Simulation summary

Zr2NiP2 (space group P63/mmc), (11-20) surface, 3.7 Å film by r²SCAN → electron work function 4.1 eV